Q: What does r²SCAN give for Sc2TaNbO8 in Pnc2?
A: The volume is 11.6 Å³/atom.